DFT results

cubic Si4GeC3 (space group P-43m, no. 215), neutral Ge-site vacancy, 32-atom cell / SCAN (remark: doubtful) / density of states within about 0.4 eV of the Fermi energy: 0.154 states/eV per atom
WSeS (space group C2/m), sheet, 2 layers / rev-vdW-DF2 / electron affinity: 3.89 eV